Calculated properties

Task: estimate the HSE06 hybrid DFT result for the (010) surface of La2ZnSi (P21/m) (6.2 Å film) (remark: doubtful: it includes the strain energy of another functional's geometry).
Answer: surface energy 1.0 J/m²